Computed values

| Compound | Space group | System | Functional | Result |
|---|---|---|---|---|
| Ni3CuAl2 | Cmmm | neutral Ni vacancy (next to 4 Al, 4 Cu and 4 Ni), 36-atom cell | r2SCAN meta-GGA | DOS within ~0.4 eV of EF 0.453 states/eV per atom |
| NbSi₂C₃ | Cm, #8 | point defect N_C (next to 2 Nb and 2 Si), 1 of 15 replaced | r2SCAN meta-GGA | DOS within ~0.4 eV of EF 0.317 states/eV per atom |
| TaMoFe₄ | F4̄3m, #216 | neutral point defect V_Mo, periodic cell with 24 atoms | TASK | DOS within ~0.4 eV of EF 0.674 states/eV per atom; spin polarisation near the Fermi level 18.44 %; total spin moment per cell 36.7 μ_B; largest on-site spin moment 2.576 μ_B |
| LaRhSi | P2₁3, #198 | point defect Ga_Si, 1 of 8 replaced | r2SCAN+SOC | DOS within ~0.4 eV of EF 0.494 states/eV per atom |
| Ti₃WZn₂ | P4/mmm, #123 | point defect Au_Zn, 1 of 8 replaced | HSE06 hybrid DFT | DOS within ~0.4 eV of EF 0.609 states/eV per atom |
| Ca3BiO6 | R-3 | - | r2SCAN+rVV10 | DOS within ~0.4 eV of EF 0.983 states/eV per atom |
| Fe₇Ir | P4/mmm, #123 | point defect Ag_Ir, 1 of 4 replaced | r2SCAN+rVV10 | DOS within ~0.4 eV of EF 0.629 states/eV per atom; spin polarisation near the Fermi level -47.81 %; total spin moment per cell 78.58 μ_B; largest on-site spin moment 2.926 μ_B |
| Ca₂PdAu | P4/mmm, #123 | neutral point defect V_Au, periodic cell with 32 atoms | HSE12 | DOS within ~0.4 eV of EF 0.351 states/eV per atom |
| La₂Au₃GaAl₄ | P4̄m2, #115 | - | DFT (PBEsol) | DOS within ~0.4 eV of EF 0.437 states/eV per atom |
| rutile VO₂ | - | point defect Si_O, with 25% silicon | r2SCAN meta-GGA | DOS within ~0.4 eV of EF 0.414 states/eV per atom; spin polarisation near the Fermi level 45.84 %; total spin moment per cell 2.043 μ_B; largest on-site spin moment 1.404 μ_B |
| Ti₄CP₂N | P3̄m1, #164 | point defect As_P, 1 of 8 replaced | mBEEF | DOS within ~0.4 eV of EF 0.409 states/eV per atom |
| Mn₄AuC₂As | P6̄m2, #187 | point defect Fe_Mn (site 1 of 2), 1 of 16 replaced | HSE03 | DOS within ~0.4 eV of EF 0.376 states/eV per atom; spin polarisation near the Fermi level -15.22 %; total spin moment per cell 46.31 μ_B; largest on-site spin moment 3.171 μ_B |
| Pt3Al | Pm-3m | - | MVS | DOS within ~0.4 eV of EF 0.603 states/eV per atom |
| ScAl₂B₆ | P6/mmm, #191 | neutral point defect V_B, periodic cell with 54 atoms | r2SCAN meta-GGA | DOS within ~0.4 eV of EF 0.181 states/eV per atom |
| Zr2Si | P31m | - | BLYP | DOS within ~0.4 eV of EF 0.868 states/eV per atom |
| Ca2AgGa5 | P21/m | - | rev-vdW-DF2 | DOS within ~0.4 eV of EF 0.308 states/eV per atom |